Compound, Symmetry, Theory, Energy of formation [eV per atom]
cadmium lead oxide CdPbO₂, P4mm, LDA, -0.99